Relaxed structures from a DFT study of C on Ge's site next to N on Ge's site in Ge (Fd-3m)

They can include metastable forms and reference structures, such as a clean host or a free molecule. Learned potentials proposed many of the starting structures, and made any amorphous part.

A periodic cell (CGe214N, net moment 1 μB), relaxed in HSE06:
216
Lattice="-16.9712 0.0001 0 -0.0001 16.9732 0 0 0 -16.9735" pbc="T T T"
Ge -1.767 9.327 -16.4
Ge -16.398 11.668 -16.4
Ge -4.845 12.023 -16.391
Ge -2.122 14.746 -16.391
Ge -16.268 0.697 -16.27
Ge -10.621 0.673 -16.278
Ge -4.938 0.692 -16.28
Ge -13.423 3.512 -16.263
Ge -7.745 3.55 -16.278
Ge -2.115 3.536 -16.27
Ge -10.583 6.352 -16.263
Ge -4.863 6.452 -16.284
Ge -7.769 9.197 -16.27
Ge -10.607 12.016 -16.27
Ge -13.523 14.765 -16.284
Ge -7.763 14.84 -16.28
Ge -16.229 6.327 -16.231
Ge -13.398 9.158 -16.231
Ge -3.396 10.623 -14.979
Ge -0.722 13.297 -14.979
Ge -6.348 2.115 -14.862
Ge -0.707 2.112 -14.857
Ge -3.519 4.969 -14.864
Ge -6.337 7.792 -14.864
Ge -9.183 10.607 -14.857
Ge -12.04 13.42 -14.864
Ge -6.29 13.42 -14.924
Ge -14.862 16.239 -14.864
Ge -9.186 16.249 -14.862
Ge -3.519 16.192 -14.924
Ge -12.012 2.097 -14.85
Ge -14.826 4.911 -14.828
Ge -9.168 4.941 -14.85
Ge -11.982 7.755 -14.828
Ge -0.652 7.774 -14.847
Ge -14.845 10.553 -14.847
Ge -7.778 0.707 -13.452
Ge -2.122 0.662 -13.483
Ge -4.938 3.544 -13.454
Ge -4.863 9.212 -13.525
Ge -7.734 12.023 -13.483
Ge -16.282 14.765 -13.525
Ge -10.616 14.839 -13.454
Ge -4.94 14.841 -13.46
Ge -13.44 0.681 -13.442
Ge -16.261 3.512 -13.425
Ge -10.598 3.527 -13.44
Ge -13.42 6.35 -13.422
Ge -7.753 6.369 -13.442
Ge -2.104 6.375 -13.448
Ge -16.229 9.158 -13.4
Ge -10.583 9.19 -13.425
Ge -13.446 12.006 -13.448
Ge -2.118 12.019 -13.441
Ge -3.523 2.111 -12.053
Ge -6.312 10.607 -12.074
Ge -9.182 13.424 -12.053
Ge -0.706 16.214 -12.074
Ge -14.848 2.097 -12.014
Ge -9.187 2.116 -12.025
Ge -12.009 4.938 -12.011
Ge -6.348 4.951 -12.023
Ge -0.695 4.952 -12.025
Ge -14.826 7.755 -11.983
Ge -9.168 7.777 -12.014
Ge -3.519 7.792 -12.042
Ge -12.023 10.596 -12.025
Ge -0.697 10.598 -12.03
Ge -14.862 13.42 -12.042
Ge -3.533 13.434 -12.031
Ge -12.022 16.25 -12.023
Ge -6.36 16.262 -12.046
Ge -16.276 0.673 -10.622
Ge -10.612 0.704 -10.613
Ge -4.951 0.716 -10.631
Ge -13.438 3.527 -10.6
Ge -7.776 3.541 -10.613
Ge -2.12 3.54 -10.612
Ge -16.261 6.352 -10.585
Ge -10.598 6.367 -10.6
Ge -4.938 6.382 -10.617
Ge -13.423 9.19 -10.585
Ge -7.745 9.205 -10.622
Ge -2.115 9.197 -10.609
Ge -16.268 12.016 -10.609
Ge -10.611 12.021 -10.612
Ge -4.945 12.022 -10.618
Ge -13.452 14.839 -10.617
Ge -2.121 14.846 -10.618
Ge -7.788 14.853 -10.631
Ge -12.023 2.116 -9.189
Ge -6.361 2.129 -9.202
Ge -0.706 2.12 -9.193
Ge -14.848 4.941 -9.169
Ge -9.187 4.952 -9.189
Ge -3.523 4.98 -9.184
Ge -12.012 7.777 -9.169
Ge -6.348 7.789 -9.188
Ge -0.707 7.784 -9.185
Ge -14.854 10.608 -9.185
Ge -9.192 10.607 -9.193
Ge -3.532 10.613 -9.195
Ge -12.051 13.424 -9.184
Ge -6.376 13.438 -9.217
Ge -0.712 13.433 -9.195
Ge -14.86 16.249 -9.188
Ge -9.2 16.263 -9.202
Ge -3.537 16.278 -9.217
Ge -13.45 0.707 -7.779
Ge -7.789 0.718 -7.79
Ge -2.132 0.708 -7.781
Ge -10.612 3.541 -7.777
Ge -4.951 3.559 -7.789
Ge -13.44 6.369 -7.754
Ge -7.778 6.379 -7.779
Ge -16.268 9.197 -7.77
Ge -4.938 9.207 -7.764
Ge -7.78 12.033 -7.781
Ge -2.129 12.03 -7.775
Ge -16.277 14.84 -7.764
Ge -10.63 14.853 -7.789
Ge -4.971 14.872 -7.815
Ge -16.276 3.55 -7.746
Ge -2.122 6.41 -7.735
Ge -10.621 9.205 -7.746
Ge -13.481 12.023 -7.735
Ge -9.2 2.129 -6.362
Ge -3.537 2.144 -6.377
Ge -6.36 4.973 -6.361
Ge -6.36 10.62 -6.361
Ge -0.712 10.613 -6.359
Ge -9.215 13.438 -6.377
Ge -3.565 13.466 -6.398
Ge -12.044 16.262 -6.361
Ge -6.377 16.279 -6.378
Ge -0.719 16.262 -6.361
Ge -14.86 2.115 -6.349
Ge -12.022 4.951 -6.349
Ge -0.706 5.002 -6.313
Ge -14.862 7.792 -6.338
Ge -9.186 7.79 -6.349
Ge -3.519 7.851 -6.291
Ge -12.073 10.607 -6.313
Ge -14.922 13.421 -6.291
Ge -10.63 0.716 -4.952
Ge -4.971 0.743 -4.972
Ge -7.787 3.559 -4.952
Ge -4.961 12.072 -4.962
Ge -7.814 14.873 -4.972
Ge -2.171 14.863 -4.962
Ge -16.277 0.692 -4.939
Ge -13.452 3.544 -4.939
Ge -2.121 3.545 -4.946
Ge -10.616 6.382 -4.939
Ge -4.94 6.387 -4.94
Ge -16.282 6.452 -4.864
Ge -13.523 9.212 -4.864
Ge -7.763 9.207 -4.939
Ge -10.617 12.022 -4.946
Ge -13.458 14.841 -4.941
Ge -2.122 9.318 -4.846
Ge -16.389 12.023 -4.846
Ge -6.397 13.466 -3.565
Ge -3.565 16.299 -3.565
Ge -12.051 2.111 -3.523
Ge -6.376 2.144 -3.538
Ge -0.712 2.122 -3.532
Ge -14.862 4.969 -3.519
Ge -9.182 4.98 -3.523
Ge -3.533 4.958 -3.534
Ge -12.04 7.792 -3.519
Ge -6.29 7.851 -3.52
Ge -9.194 10.613 -3.532
Ge -12.029 13.435 -3.534
Ge -14.922 16.192 -3.52
Ge -9.215 16.278 -3.538
Ge -0.722 7.906 -3.396
Ge -14.977 10.623 -3.396
Ge -3.421 10.909 -3.421
Ge -1.008 13.322 -3.421
C -2.473 12.374 -2.473
Ge -4.961 14.863 -2.171
Ge -13.481 0.662 -2.122
Ge -7.78 0.708 -2.133
Ge -2.129 0.702 -2.13
Ge -16.268 3.536 -2.115
Ge -10.611 3.54 -2.12
Ge -4.945 3.545 -2.121
Ge -13.446 6.375 -2.105
Ge -7.734 6.41 -2.122
Ge -2.118 6.368 -2.118
Ge -10.607 9.197 -2.115
Ge -4.845 9.318 -2.123
Ge -13.439 12.019 -2.118
Ge -7.774 12.03 -2.13
Ge -16.389 14.747 -2.123
Ge -10.617 14.846 -2.121
Ge -16.398 9.327 -1.767
Ge -3.421 13.322 -1.008
Ge -14.854 2.112 -0.707
Ge -9.192 2.12 -0.707
Ge -3.532 2.122 -0.712
Ge -12.023 4.952 -0.695
Ge -6.312 5.002 -0.706
Ge -0.697 4.958 -0.697
Ge -14.845 7.775 -0.652
Ge -9.183 7.784 -0.707
Ge -3.396 7.906 -0.722
Ge -12.029 10.598 -0.697
Ge -6.358 10.613 -0.713
Ge -14.977 13.297 -0.722
Ge -9.194 13.433 -0.712
Ge -12.073 16.214 -0.706
Ge -6.36 16.261 -0.719
Ge -0.712 16.259 -0.713
N -0.389 10.29 -0.389

A periodic cell (CGe214N, net moment 1 μB), relaxed in HSE06:
216
Lattice="-16.9712 0.0001 0 -0.0001 16.9732 0 0 0 -16.9735" pbc="T T T"
Ge -2.253 9.062 -16.623
Ge -10.607 0.708 -16.258
Ge -4.956 0.714 -16.26
Ge -16.307 0.754 -16.268
Ge -13.443 3.543 -16.269
Ge -2.245 3.643 -16.267
Ge -16.266 6.371 -16.272
Ge -10.601 6.359 -16.26
Ge -7.672 9.071 -16.268
Ge -13.434 9.192 -16.275
Ge -16.273 12.014 -16.285
Ge -10.56 11.979 -16.268
Ge -4.944 12.021 -16.272
Ge -13.438 14.849 -16.27
Ge -7.772 14.844 -16.269
Ge -2.123 14.853 -16.275
Ge -7.788 3.526 -16.219
C -5.299 6.015 -15.917
Ge -3.835 5.067 -14.968
Ge -6.248 7.48 -14.969
Ge -0.832 7.766 -14.994
Ge -3.549 10.483 -14.994
Ge -12.042 2.111 -14.853
Ge -0.777 2.197 -14.87
Ge -14.856 4.955 -14.856
Ge -12.021 7.776 -14.858
Ge -9.117 10.538 -14.87
Ge -14.867 10.597 -14.871
Ge -12.009 13.409 -14.867
Ge -6.36 13.431 -14.856
Ge -0.718 13.42 -14.871
Ge -9.203 16.245 -14.853
Ge -14.878 16.278 -14.867
Ge -3.539 16.267 -14.858
Ge -6.392 2.09 -14.825
Ge -9.224 4.923 -14.825
Ge -2.133 0.724 -13.451
Ge -2.245 6.366 -13.544
Ge -4.949 9.071 -13.544
Ge -16.35 9.177 -13.526
Ge -10.59 9.182 -13.451
Ge -2.138 11.937 -13.526
Ge -13.442 12.008 -13.451
Ge -16.279 14.845 -13.451
Ge -13.457 0.7 -13.438
Ge -7.798 0.673 -13.418
Ge -16.285 3.548 -13.45
Ge -10.641 3.516 -13.418
Ge -4.998 3.526 -13.428
Ge -7.788 6.317 -13.428
Ge -13.443 6.367 -13.444
Ge -7.767 12.002 -13.449
Ge -10.614 14.83 -13.438
Ge -4.948 14.844 -13.444
Ge -0.777 4.969 -12.099
Ge -14.899 7.783 -12.077
Ge -6.346 10.538 -12.099
Ge -0.718 10.597 -12.052
Ge -3.532 13.387 -12.077
Ge -14.871 2.127 -12.029
Ge -9.204 2.111 -12.012
Ge -3.546 2.128 -12.029
Ge -6.392 4.923 -11.992
Ge -12.042 4.951 -12.013
Ge -9.187 7.769 -12.029
Ge -3.539 7.776 -12.031
Ge -12.013 10.6 -12.042
Ge -14.849 13.438 -12.041
Ge -9.187 13.416 -12.029
Ge -6.364 16.245 -12.013
Ge -12.027 16.26 -12.028
Ge -0.716 16.274 -12.041
Ge -16.307 6.366 -10.655
Ge -4.949 11.979 -10.655
Ge -16.277 0.709 -10.611
Ge -10.616 0.698 -10.6
Ge -4.959 0.708 -10.609
Ge -13.457 3.536 -10.601
Ge -7.798 3.517 -10.575
Ge -2.133 3.549 -10.626
Ge -10.607 6.356 -10.609
Ge -4.956 6.359 -10.615
Ge -13.448 9.184 -10.644
Ge -7.765 9.182 -10.626
Ge -2.123 9.192 -10.62
Ge -16.267 12.02 -10.636
Ge -10.605 12.01 -10.611
Ge -13.439 14.848 -10.613
Ge -7.778 14.83 -10.601
Ge -2.131 14.839 -10.644
Ge -12.027 2.126 -9.189
Ge -6.364 2.111 -9.174
Ge -0.716 2.14 -9.202
Ge -14.878 4.965 -9.206
Ge -9.203 4.951 -9.173
Ge -3.539 4.956 -9.195
Ge -12.018 7.782 -9.197
Ge -6.359 7.776 -9.195
Ge -0.71 7.781 -9.205
Ge -14.839 10.612 -9.221
Ge -9.174 10.6 -9.202
Ge -3.533 10.605 -9.205
Ge -12.014 13.437 -9.202
Ge -6.35 13.409 -9.206
Ge -0.703 13.448 -9.221
Ge -14.85 16.273 -9.202
Ge -9.188 16.26 -9.189
Ge -3.533 16.269 -9.197
Ge -13.439 0.712 -7.777
Ge -7.778 0.7 -7.759
Ge -2.131 0.743 -7.768
Ge -16.279 3.55 -7.773
Ge -10.614 3.536 -7.759
Ge -4.948 3.543 -7.772
Ge -13.438 6.368 -7.778
Ge -7.772 6.367 -7.772
Ge -2.123 6.373 -7.781
Ge -16.25 9.199 -7.805
Ge -10.572 9.184 -7.768
Ge -4.942 9.192 -7.781
Ge -13.425 12.022 -7.79
Ge -7.765 12.008 -7.773
Ge -2.116 12.037 -7.805
Ge -10.603 14.848 -7.777
Ge -4.947 14.849 -7.778
Ge -16.265 14.862 -7.79
Ge -14.848 2.139 -6.367
Ge -6.36 4.955 -6.359
Ge -14.85 7.794 -6.365
Ge -3.524 7.791 -6.36
Ge -11.995 10.612 -6.376
Ge -0.681 10.634 -6.407
Ge -9.175 13.438 -6.367
Ge -3.522 13.437 -6.365
Ge -14.836 13.451 -6.379
Ge -12.014 16.273 -6.365
Ge -0.703 16.292 -6.376
Ge -9.187 2.127 -6.344
Ge -3.532 2.175 -6.316
Ge -12.009 4.965 -6.337
Ge -0.718 4.969 -6.348
Ge -9.139 7.783 -6.316
Ge -6.346 10.597 -6.349
Ge -6.35 16.278 -6.337
Ge -13.41 9.199 -4.965
Ge -2.084 9.231 -4.99
Ge -16.247 12.04 -4.968
Ge -13.425 14.862 -4.95
Ge -2.116 14.877 -4.965
Ge -16.267 0.735 -4.948
Ge -10.605 0.709 -4.938
Ge -4.949 0.754 -4.908
Ge -13.442 3.55 -4.936
Ge -7.767 3.548 -4.93
Ge -2.138 3.624 -4.865
Ge -16.273 6.384 -4.942
Ge -10.56 6.366 -4.907
Ge -4.944 6.37 -4.949
Ge -7.69 9.177 -4.865
Ge -10.579 12.02 -4.948
Ge -4.931 12.014 -4.942
Ge -7.765 14.845 -4.936
Ge -14.809 10.634 -3.562
Ge -0.681 13.478 -3.562
Ge -12.013 2.14 -3.528
Ge -6.346 2.197 -3.466
Ge -0.718 2.15 -3.526
Ge -14.867 4.969 -3.526
Ge -9.117 4.969 -3.466
Ge -12.01 7.782 -3.534
Ge -0.701 7.836 -3.543
Ge -9.164 10.597 -3.526
Ge -3.479 10.615 -3.543
Ge -11.995 13.448 -3.54
Ge -6.346 13.42 -3.526
Ge -14.839 16.293 -3.54
Ge -9.174 16.274 -3.528
Ge -3.533 16.277 -3.534
Ge -3.549 5.092 -3.411
Ge -6.223 7.766 -3.411
Ge -16.225 9.231 -2.159
Ge -2.084 12.062 -2.159
Ge -13.448 0.743 -2.112
Ge -7.765 0.724 -2.11
Ge -2.123 0.719 -2.12
Ge -10.59 3.55 -2.11
Ge -16.35 3.625 -2.106
Ge -13.434 6.373 -2.12
Ge -10.595 9.192 -2.12
Ge -7.69 11.937 -2.106
Ge -13.41 12.037 -2.127
Ge -10.572 14.839 -2.112
Ge -16.25 14.877 -2.127
Ge -4.942 14.853 -2.12
Ge -4.949 3.643 -1.999
Ge -7.672 6.366 -1.999
Ge -2.253 6.721 -1.99
Ge -4.593 9.062 -1.99
N -3.216 8.099 -1.028
Ge -0.701 10.614 -0.764
Ge -9.187 2.128 -0.697
Ge -3.539 2.13 -0.704
Ge -14.899 2.175 -0.711
Ge -12.021 4.956 -0.704
Ge -0.832 5.092 -0.694
Ge -14.855 7.791 -0.72
Ge -9.185 7.776 -0.704
Ge -6.223 10.483 -0.694
Ge -12.01 10.605 -0.71
Ge -14.85 13.437 -0.722
Ge -9.139 13.387 -0.711
Ge -3.524 13.431 -0.72
Ge -12.018 16.269 -0.71
Ge -6.359 16.267 -0.704
Ge -0.71 16.277 -0.71
Ge -6.248 5.067 -0.408

A periodic cell (CGe214N, charge -1), relaxed in HSE06:
216
Lattice="-16.9712 0.0001 0 -0.0001 16.9732 0 0 0 -16.9735" pbc="T T T"
Ge -2.1 3.752 -16.493
Ge -4.958 6.525 -16.442
Ge -16.286 0.742 -16.289
Ge -10.589 0.724 -16.276
Ge -4.92 0.752 -16.294
Ge -13.436 3.537 -16.277
Ge -7.753 3.571 -16.294
Ge -16.248 6.362 -16.331
Ge -10.61 6.364 -16.267
Ge -7.831 9.212 -16.251
Ge -4.946 11.985 -16.289
Ge -10.605 12.054 -16.259
Ge -13.428 14.895 -16.264
Ge -7.753 14.864 -16.273
Ge -2.12 14.857 -16.27
Ge -13.385 9.221 -16.24
Ge -16.2 12.075 -16.241
Ge -1.936 9.302 -16.117
Ge -0.738 2.246 -14.976
Ge -3.526 5.081 -14.993
Ge -12.016 2.126 -14.861
Ge -6.348 2.151 -14.878
Ge -14.854 4.953 -14.876
Ge -9.181 4.958 -14.863
Ge -6.378 7.799 -14.887
Ge -6.348 13.421 -14.869
Ge -14.865 16.301 -14.858
Ge -9.176 16.276 -14.861
Ge -3.531 16.29 -14.871
Ge -0.622 7.73 -14.808
Ge -12.002 7.784 -14.833
Ge -14.818 10.625 -14.834
Ge -9.218 10.63 -14.83
Ge -3.514 10.642 -14.81
Ge -12.026 13.464 -14.846
Ge -0.696 13.457 -14.846
Ge -7.762 0.728 -13.455
Ge -2.117 0.777 -13.504
Ge -16.279 3.55 -13.469
Ge -4.914 3.611 -13.527
Ge -4.942 14.857 -13.454
Ge -13.436 0.721 -13.442
Ge -10.604 3.546 -13.449
Ge -13.447 6.375 -13.448
Ge -7.77 6.38 -13.449
Ge -2.121 6.369 -13.448
Ge -16.233 9.209 -13.418
Ge -10.608 9.202 -13.408
Ge -4.948 9.19 -13.449
Ge -13.424 12.042 -13.414
Ge -7.77 12.028 -13.433
Ge -2.108 12.057 -13.408
Ge -16.265 14.877 -13.432
Ge -10.595 14.866 -13.439
Ge -3.537 2.166 -12.07
Ge -6.341 4.965 -12.053
Ge -14.866 2.132 -12.039
Ge -9.188 2.128 -12.037
Ge -0.718 4.946 -12.031
Ge -12.03 4.955 -12.036
Ge -14.843 7.782 -12.006
Ge -9.181 7.786 -12.012
Ge -3.53 7.784 -12.027
Ge -12.027 10.614 -11.995
Ge -6.353 10.606 -12.021
Ge -0.703 10.611 -12.012
Ge -14.858 13.449 -12.01
Ge -9.188 13.442 -12.021
Ge -3.534 13.461 -12.005
Ge -12.022 16.272 -12.027
Ge -6.36 16.269 -12.041
Ge -0.719 16.306 -12.045
Ge -16.27 0.716 -10.61
Ge -10.604 0.713 -10.618
Ge -4.939 0.717 -10.641
Ge -13.449 3.544 -10.619
Ge -7.759 3.541 -10.638
Ge -2.125 3.536 -10.607
Ge -16.279 6.367 -10.61
Ge -10.616 6.366 -10.613
Ge -4.938 6.364 -10.608
Ge -13.448 9.196 -10.582
Ge -7.759 9.192 -10.593
Ge -2.12 9.192 -10.6
Ge -16.269 12.024 -10.589
Ge -10.597 12.025 -10.596
Ge -4.939 12.02 -10.598
Ge -13.433 14.855 -10.604
Ge -7.771 14.856 -10.611
Ge -2.118 14.867 -10.593
Ge -12.032 2.12 -9.21
Ge -6.359 2.115 -9.216
Ge -0.716 2.118 -9.186
Ge -14.869 4.947 -9.194
Ge -9.184 4.947 -9.22
Ge -3.533 4.947 -9.183
Ge -12.041 7.771 -9.183
Ge -6.346 7.771 -9.177
Ge -0.723 7.765 -9.177
Ge -14.873 10.6 -9.162
Ge -9.184 10.604 -9.184
Ge -3.533 10.594 -9.171
Ge -12.025 13.432 -9.187
Ge -6.361 13.434 -9.191
Ge -0.722 13.411 -9.157
Ge -14.86 16.26 -9.196
Ge -9.195 16.263 -9.199
Ge -3.538 16.276 -9.185
Ge -13.441 0.701 -7.786
Ge -7.771 0.698 -7.792
Ge -2.134 0.716 -7.759
Ge -16.28 3.538 -7.768
Ge -10.6 3.529 -7.808
Ge -4.958 3.52 -7.786
Ge -13.466 6.356 -7.763
Ge -7.779 6.352 -7.786
Ge -10.622 9.19 -7.787
Ge -13.447 12.019 -7.768
Ge -7.767 12.016 -7.767
Ge -16.274 14.845 -7.77
Ge -10.606 14.846 -7.778
Ge -4.939 14.828 -7.765
Ge -2.125 6.351 -7.745
Ge -16.292 9.171 -7.741
Ge -4.927 9.171 -7.742
Ge -2.119 11.956 -7.706
Ge -14.855 2.113 -6.374
Ge -9.204 2.104 -6.384
Ge -12.015 4.939 -6.392
Ge -6.374 4.928 -6.374
Ge -9.213 7.769 -6.39
Ge -12.03 10.601 -6.361
Ge -14.875 13.416 -6.351
Ge -9.19 13.43 -6.361
Ge -12.035 16.25 -6.368
Ge -6.357 16.257 -6.367
Ge -0.719 16.258 -6.357
Ge -3.531 2.147 -6.341
Ge -0.726 4.921 -6.324
Ge -3.557 7.72 -6.296
Ge -14.885 7.762 -6.32
Ge -6.354 10.593 -6.35
Ge -3.541 13.392 -6.32
Ge -0.745 10.481 -6.233
Ge -16.283 0.718 -4.951
Ge -10.602 0.679 -4.96
Ge -4.954 0.711 -4.956
Ge -13.401 3.507 -4.98
Ge -7.795 3.514 -4.972
Ge -10.619 6.357 -4.966
Ge -7.811 9.183 -4.98
Ge -2.221 3.619 -4.874
Ge -4.929 6.238 -4.906
Ge -16.293 6.328 -4.88
Ge -13.445 9.184 -4.94
Ge -4.917 11.933 -4.88
Ge -16.287 11.986 -4.926
Ge -10.615 12.02 -4.949
Ge -13.457 14.842 -4.946
Ge -7.76 14.831 -4.948
Ge -2.125 14.834 -4.932
Ge -2.119 8.963 -4.731
Ge -0.729 2.164 -3.57
Ge -14.797 4.915 -3.571
Ge -9.228 4.917 -3.56
Ge -6.453 7.679 -3.632
Ge -12.019 2.09 -3.547
Ge -6.361 2.136 -3.546
Ge -12.021 7.772 -3.537
Ge -14.867 10.578 -3.518
Ge -9.197 10.604 -3.541
Ge -12.035 13.431 -3.535
Ge -6.343 13.412 -3.529
Ge -0.737 13.394 -3.51
Ge -14.878 16.263 -3.54
Ge -9.18 16.251 -3.538
Ge -3.533 16.275 -3.535
Ge -3.556 10.453 -3.405
Ge -3.319 5.216 -3.299
Ge -0.746 7.425 -3.169
Ge -16.291 3.6 -2.161
Ge -4.909 3.614 -2.239
Ge -13.47 0.72 -2.132
Ge -7.768 0.712 -2.134
Ge -2.122 0.742 -2.135
Ge -10.623 3.514 -2.13
Ge -7.838 6.334 -2.147
Ge -13.436 6.361 -2.123
Ge -5.129 9.027 -2.116
Ge -16.266 9.135 -2.089
Ge -10.614 9.197 -2.125
Ge -13.448 12.016 -2.112
Ge -7.793 12.029 -2.123
Ge -2.128 11.955 -2.073
Ge -16.287 14.843 -2.121
Ge -4.937 14.847 -2.122
Ge -10.62 14.859 -2.125
Ge -0.738 5.315 -1.07
Ge -3.548 2.201 -0.769
Ge -6.349 4.966 -0.774
Ge -9.173 2.136 -0.717
Ge -14.883 2.164 -0.726
Ge -12.018 4.948 -0.714
Ge -14.787 7.812 -0.67
Ge -9.207 7.777 -0.714
C -4.123 8.026 -0.659
Ge -12.003 10.63 -0.703
Ge -6.415 10.581 -0.716
Ge -0.601 10.647 -0.666
Ge -3.529 13.423 -0.703
Ge -14.824 13.477 -0.706
Ge -9.191 13.46 -0.706
Ge -12.023 16.301 -0.715
Ge -6.341 16.285 -0.717
Ge -0.723 16.281 -0.721
N -3.097 8.679 -0.443
